Computed values

crystal; symmetry; system; method; remark; result
BSb2Ti2Zr4; Amm2; (100) biaxial strain, ε = +2%; SevenNet-l3i5 (machine-learned potential); -; volume 20 A^3/atom
Cs2Li2Se4Zr; C222; -; TPSS; doubtful: it includes the strain energy of another functional's geometry; E_form -1.4 eV per atom
ordered Rh3Al2.5Ga1.5; Pm; -; HSE06; -; calculated band gap E_g 0.0 eV
ScIn2Al2N5; R3m; R3m order with 30% unlike pairs; r2SCAN; -; total energy with respect to the R3m configuration with 20% unlike-atom pairs -2.991 meV per atom
O4Pb2V; I4/mmm; -; r2SCAN; -; magnetization M 0.1 Bohr magnetons per atom
Al2As5In4P; P3m1; -; r2SCAN; -; K_0 65 GPa
Al2MgO6Pb; P-3m1; -; vdW-DF-cx; doubtful: it includes the strain energy of another functional's geometry; E_form -2.3 eV per atom
LiCr2IO6; R3; -; HSE06; -; "D_calc 5.124 g/cm³; average nearest-neighbor distance 1.968 Å; unit cell dimension a 5.274 Å; unit-cell edge length c 13.47 Å; average distance from the Cr site to its 6 nearest neighbors 1.992 Å"